First-principles data

crystal; case; functional; remark; result
β-Si3N4(0001) functionalized with NH2 at 6.0/nm² and NH at 6.0/nm²; band of the N-H stretch of weakly hydrogen-bonded NH bonded to Ru and Si (one mode per cell) at the reacting site after the step N-H* + RuCp2 → N-Ru(C5H5)* + CpH, 1.5 nm² cell; r2SCAN+rVV10; "not checked against measurements; the product may have lower forms"; IR band intensity per simulation cell (electric field along the surface normal) 2.9 km/mol
α-cristobalite SiO2(101) surface with 4.9 single silanol groups per nm²; band of the bend of OH bonded to Si (one mode per cell) at the reacting site after the step O-H* + Hf(OEt)4 → O-Hf(OEt)3* + EtOH, 1.6 nm² cell; r2SCAN+rVV10; "not checked against measurements; the product may have lower forms"; IR band intensity per simulation cell (electric field along the surface normal) 6.6 km/mol
hydroxyl-terminated α-Al2O3(0001) (15.3 μ-OH/nm²); "band of the bend of OH bonded to two Al (the higher in wavenumber of 2 such; 5 modes per cell) at the reacting site before the step O-H* + Ru(EtCp)2 → O-Ru(EtCp)* + EtCpH, 1.4 nm² cell"; r2SCAN+rVV10; not checked against measurements; IR band intensity per simulation cell (electric field along the surface normal) 60 km/mol
otherwise H-terminated Si(110); band of the Si-H stretch of SiH bonded to Ge and two Si (2 modes per cell) at the reacting site after the step Si2H6(g) → Si2H5* + H* (at two bonded surface atoms (bare Si and bare Ge)), 1.3 nm² cell; rev-vdW-DF2; "not checked against measurements; the product may have lower forms"; IR band intensity per simulation cell (electric field along the surface normal) 8.8 km/mol
amorphous InGaZnO4 slab bearing 6.9 OH per square nanometer of surface; band of the O-H stretch of weakly hydrogen-bonded OH bonded to Ga (one mode per cell) at the reacting site before the step O-H* + O-ZnEt* → (O)2Zn* + C2H6 (earlier: ZnEt2 binds at O-H and loses Et as C2H6), 1.2 nm² cell; rev-vdW-DF2; "not checked against measurements; one small patch, and a learned potential made the glass"; IR band intensity per simulation cell (electric field along the surface normal) 4.7 km/mol
otherwise H-covered Si0.25Ge0.75(001)-2×1; "band of the antisymmetric stretch of H bonded to B and Si (mixed with the symmetric stretch of H bonded to B and Si; one mode per cell) at the reacting site after the step B2H6(g) → BH3* + BH3(g) (at the two atoms of one dimer (bare Si and bare Si)), 2.5 nm² cell"; GGA-PBEsol; "not checked against measurements; the product may have lower forms; rough, from few k-points"; per-cell infrared absorption intensity summed over x and y in the surface plane 91 km/mol
bare Mo(110); band of the scissor of CH2 bonded to two Mo and N (one mode per cell) at the reacting site after the step NMe2* → MeN=CH2* + H* (earlier: NMe2 is adsorbed alone), 1.1 nm² cell; rev-vdW-DF2; "not checked against measurements; the product may have lower forms"; IR band intensity per simulation cell (electric field along the surface normal) 2.3 km/mol
clean (0001) surface of ruthenium; "band of the skeletal bend at C bonded to O and Ru (mixed with the skeletal bend at Ru bonded to C and 9 Ru; 2 modes per cell) at the reacting site after the step W(CO)6 → W(CO)5* + CO*, 1.0 nm² cell"; GGA-PBEsol; "not checked against measurements; the product may have lower forms"; IR band intensity per simulation cell (electric field along the surface normal) 0.2 km/mol
amine-functionalized monoclinic HfO2(001) (3.8 bridging NH2 per nm², 3.8 bridging OH per nm²); "band of the bend of OH bonded to three Hf (the higher in wavenumber of 2 such; one mode per cell) at the reacting site after the step N-H* + HfCl4 → N-HfCl3* + HCl, 1.1 nm² cell"; GGA-PBEsol; "not checked against measurements; the product may have lower forms; rough, from few k-points"; per-cell infrared absorption intensity summed over x and y in the surface plane 400 km/mol
AlN(10-10), with one NH2 on each top Al and one H on each top N; band of the antisymmetric N-H stretch of hydrogen-bonded NH2 bonded to Al (one mode per cell) at the reacting site before the step N-H* + N-Hf(NH2)3* → (N)2Hf(NH2)2* + NH3 (earlier: HfCl4 binds at N-H and loses Cl as HCl, then NH3 replaces the grafted group's Cl with NH2, releasing HCl (three times)), 0.9 nm² cell; GGA-PBEsol; "not checked against measurements; another conformer than in r2SCAN+rVV10"; IR band intensity per simulation cell (electric field along the surface normal) 0.2 km/mol
otherwise H-terminated Ge(110); band of the Ge-Si stretch of SiH bonded to two Cl and Ge (one mode per cell) at the reacting site after the step SiH2Cl2(g) → SiHCl2* + H* (at two bonded surface atoms (bare Ge and bare Ge)), 1.4 nm² cell; r2SCAN+rVV10; "not checked against measurements; the product may have lower forms"; IR band intensity per simulation cell (electric field along the surface normal) 0.2 km/mol